Simulation summary

## Y2Rh3Sn5 [P21], Al substituting for Sn (site 5 of 5), 1 in 20
r2SCAN results
substitution energy: 0.10 eV